Computed values

compound, space group, case, functional, work function [eV]
LaRu2P2, I4/mmm, "(101) surface, 11.3 Å film", vdW-DF-cx, 4.51
SrPd4Si2, P42/mnm, "(001) surface, 9.4 Å film", r²SCAN+SOC, 3.67
Pd8 S1 Si2(110) surface, No. 12, 11.5 Å film, TM, 4.57
Ag2 Co3 Cu2(100) surface, No. 107, 5.3 Å film, HISS, 4.33
rock-salt ScSe(110) surface, No. 225, 3.8 Å film, PBEsol, 3.26
Co2 Pt1 Te6(11-20) surface, No. 162, 13.4 Å film, r2SCAN, 5.18
LaFeSi2, Cmcm, "(100) surface, 8.2 Å film", BEEF-vdW, 3.78
Sr2IrGe, Amm2, "(110) surface, 9.5 Å film", vdW-DF2, 3.34
Au1 V5(100) surface, No. 65, 4.4 Å film, r²SCAN+SOC, 4.53
Co1 Cu1(11-20) surface, No. 166, 6.2 Å film, HSE06, 4.23
Al2 Mo4 Ta1 W1(11-20) surface, No. 166, 6.6 Å film, HSE06, 4.71
Ba2 In1 Mg6(100) surface, No. 12, 10.6 Å film, r2SCAN, 2.73